compound	symmetry	theory	result
YAlSe3	Pm	r2SCAN+rVV10	electrons per atom (filled shells, Y 4d) 1.8; electrons per atom (filled shells, Al 3p) 1.7; electrons per atom (filled shells, Se 4p) 4.6; band centre from the valence band top (filled shells, Se 4p) -1.98 eV
TiAlGe	Cmcm	r2SCAN	states at the Fermi level 0.39 per eV per atom
Sc3CuAl3Sn2	P-62m, #189	r2SCAN	interband ε2 (3 eV) 18; interband ε2 (5 eV) 9.5
C21H23NO5S	P1, #1	r2SCAN+rVV10	energy above hull 218 meV/atom; cohesive energy 4.86 eV/atom; density 1.37 g/cm³
ordered Ba1.5Ca0.5PBr	Cm, #8	r2SCAN+rVV10	electron density of states mass 1.0 m_e; effective density of conduction states at 300 K 2.5e+19 per cm³; distance to the next conduction band 0.48 eV; hole mass 6.5 m_e; hole density of states mass 15 m_e; effective density of valence states at 300 K 1.4e+21 per cm³
PtSnS4	P2/m, #10	r2SCAN+rVV10	elastic constant (C44) 10.5 GPa; elastic constant (C55) 14.6 GPa; elastic constant (C66) 61.2 GPa; elastic constant (C15) 6.6 GPa; elastic constant (C25) -6.5 GPa; elastic constant (C35) 1.0 GPa
Ca2CuRuO6	P2_1/c, #14	r2SCAN shifted to the HSE06 gap	computed onset above band gap 0.35 eV; onset of direct absorption at 10 per μm 1.50 eV; direct absorption at 589 nm 44 per μm; efficiency of an ideal solar cell 0.5 μm thick by direct absorption 22.4 %
MnSbF4	I4_1/amd, #141	r2SCAN+U	electrons per atom (filled shells, F 2p) 5.7; band centre from the valence band top (filled shells, F 2p) -5.97 eV
weberite-type Gd3NbO7	Cmcm, #63	r2SCAN	other spins edge below the valence band top 0.35 eV; other spins edge above the conduction band bottom 0.10 eV
ScZr3C4	P2/c, #13	r2SCAN	elastic constant (C44) 149 GPa; elastic constant (C55) 149 GPa; elastic constant (C66) 143 GPa; elastic constant (C15) -7.2 GPa; elastic constant (C25) 7.1 GPa; elastic constant (C35) 1.4 GPa
Y2Hf3Zn2	R3m, #160	r2SCAN	unscreened plasma energy of free electrons 2.00 eV; least unscreened plasma energy over polarisations 1.62 eV; lowest plasmon 14.60 eV; sunlight absorbed by an opaque piece 43 %; daylight through a 10 nm film 21 %; width of hyperbolic range 0.00 eV
CeInTe2	R-3m	HSE06	computed least direct gap 0.61 eV
Dy3Ni6Ga2	Im-3m, #229	r2SCAN	field gradient Vzz (Ni) -2.99 ×10²¹ V/m²; field gradient's asymmetry (Ni) 0.04; quadrupole coupling size (Ni) 11.7 MHz; highest NQR line (Ni) 5.86 MHz; field gradient Vzz (Ga) 4.68 ×10²¹ V/m²; field gradient's asymmetry (Ga) 0.00
Sr4Ta2O9	P-3c1, #165	r2SCAN	bulk modulus 107 GPa
Pd2Au6Bi	C2/m, #12	r2SCAN	electrons per atom (filled shells, Pd 4d) 9.4; band centre from the Fermi level (filled shells, Pd 4d) -2.40 eV; electrons per atom (filled shells, Au 5d) 9.7; band centre from the Fermi level (filled shells, Au 5d) -4.26 eV; electrons per atom (filled shells, Bi 6s) 1.9; band centre from the Fermi level (filled shells, Bi 6s) -11.06 eV
Ca3Pt2Ga9	Immm, #71	r2SCAN	nearest neighbours (Pt–Ga) 2.54 Å; nearest neighbours (Ga–Ga) 2.60 Å; nearest neighbours (Ca–Ga) 3.09 Å
Mg4Cu3	I4/mmm, #139	r2SCAN	electrons per atom (filled shells, Cu 3d) 9.8; band centre from the Fermi level (filled shells, Cu 3d) -3.16 eV
La4C7	P2_1/c, #14	r2SCAN	mean Bader charge (La) 1.78 e; mean Bader charge (C) -1.02 e
Ca2Au5Sn	I4mm, #107	r2SCAN	interband ε2 (3 eV) 4.7; interband ε2 (5 eV) 4.7
CaAg4F7	P-1, #2	r2SCAN	nearest neighbours (Ag–F) 2.18 Å; nearest neighbours (Ca–F) 2.18 Å
Ni3ZnGa3	Ia-3d	r2SCAN	field gradient Vzz (Ni) 1.69 ×10²¹ V/m²; field gradient's asymmetry (Ni) 0.56; quadrupole coupling size (Ni) 6.62 MHz; highest NQR line (Ni) 3.48 MHz; field gradient Vzz (Zn) 8.77 ×10²¹ V/m²; field gradient's asymmetry (Zn) 0.00
SrCuCmS3	Cmcm, #63	r2SCAN	distance to the next valence band of its spin 0.00 eV
La4Au3Ga	Pmm2	r2SCAN	permittivity at 633 nm (ε1) -6.9; permittivity at 633 nm (ε2) 16
YCrS3	Pnma, #62	r2SCAN	gap slope with pressure 12.6 meV/GPa; computed gap slope with log volume -1.13 eV; computed least direct gap slope with log volume -1.13 eV; log moment slope with log volume 0.35; hydrostatic bulk modulus 89.6 GPa